Simulation summary

Crystal & Symmetry & Method & Volume [Å³/atom] \\
\hline
Hf4Fe & I4/m & GGA-PBEsol & 18.8 \\
ordered Mo0.75W0.25Pt2 & Immm & GGA-PBEsol & 15.1 \\
CaMg3 & P6_3/mmc & PET-MAD-S 1.6 (machine-learned potential) & 26.9 \\
CaIn2O4 (calcium indium oxide) & Cmcm & HSE & 12.6 \\